Calculated properties

DFT-PBE gives a (0001) slab of akimotoite (magnesium metasilicate) in R-3 (film 9.1 angstroms in thickness) an EA of 1.10 eV.